DFT results

Within r2SCAN, the (100) surface of CrCoSi (Pnma) (ending in Cr over Co) is found to have a moment within spheres of topmost atoms (Cr) of 3.39 μB and a moment within spheres of topmost atoms (Co) of 0.85 μB. Within r2SCAN, the orthorhombic Al₂N₄Sr₃(1 0 1) surface (Pnna, No. 52) (Sr termination above Sr and N) is found to have a filled surface states above valence top of 0.11 eV, an empty surface states below conduction bottom of 1.45 eV and a tensile surface stress averaged over directions of 2.0 N/m. the A15 AlMo₃(1 0 0) surface (half a layer of Mo termination above Mo₂Al) was studied in r2SCAN, where its tensile surface stress averaged over directions equals 2.2 N/m. Oxygen replacing sulfur neighboring nitrogen replacing sulfur (O_S–N_S) in 2H-moly disulfide (P6₃/mmc, No. 194) was studied in HSE06, where its binding energy (positive if they attract) (N_S(-1) + O_S(0) → N_S–O_S(-1)) equals 0.13 eV. Interstitial Zn in ilmenite-type ZnTiO3 (R-3) was studied in r2SCAN with HSE06 band edges (remark: further charges may be stable), where its transition level above valence band (+2/0) equals 3.89 eV and its transition level below conduction band (+2/0) equals 0.88 eV. Carbon replacing oxygen (C_O) in monoclinic GeO₆S₂ (P2₁/c, No. 14) (reduced coordinates (0.28, 0.17, 0.97), position 4e) was studied in DD-RSH-CAM, where its transition level above valence band (+1/0) equals 3.98 eV, its transition level below conduction band (+1/0) equals 3.29 eV, its transition level above valence band (0/-1) equals 4.92 eV, its transition level below conduction band (0/-1) equals 2.36 eV, its transition level above valence band (-1/-2) equals 6.22 eV and its transition level below conduction band (-1/-2) equals 1.05 eV. An indium-on-phosphorus antisite defect (In_P) in wurtzite indium monophosphide was studied in r2SCAN+rVV10 with HSE06 band edges, where its transition level above valence band (-1/-2) equals 1.33 eV and its transition level below conduction band (-1/-2) equals 0.14 eV. Mg on Na's site in Na4CdU3N8 (R-3m) (site 3a at 0 0 0) was studied in r2SCAN with HSE06 band edges (remark: further charges may be stable), where its transition level above valence band (+1/0) equals 1.92 eV and its transition level below conduction band (+1/0) equals 0.35 eV. Within r2SCAN with HSE06 band edges, carbon replacing nitrogen (C_N) in gamma-tritin tetranitride (in equilibrium with the host's decomposition products) is found to have a formation energy with Fermi level at valence band top (charge +3) of 1.64 eV, a formation energy with Fermi level at valence band top (charge 0) of 3.30 eV and a formation energy with Fermi level at valence band top (charge -1) of 4.56 eV. Nitrogen replacing arsenic (N_As) in orthorhombic As₄Fe (C222₁, No. 20) (Wyckoff 8c, x = 0.22, y = 0.48, z = 0.7, in the chemical potential limit that most favors the defect) was studied in r2SCAN with HSE06 band edges, where its formation energy with Fermi level in mid gap equals 3.02 eV. Within CCSD(T) embedded in RPA+, interstitial sulfur diffusion in zinc-blende gallium monoarsenide (neutral) (remark: The region's orbitals weren't clearly set apart from the rest in both structures, so the two regions may not be alike) is found to have a migration barrier (in all three dimensions) of 0.84 eV. Within r2SCAN with HSE06 band edges, Ni on Hf's site in Hf2(CN2)N2 (P-3m1) is found to have a unpaired electrons (charge +2) of 0.00, a unpaired electrons (charge +1) of 1, a unpaired electrons (charge 0) of 2, a unpaired electrons (charge -2) of 2, a unpaired electrons (charge -3) of 1 and a unpaired electrons (charge -4) of 0.00.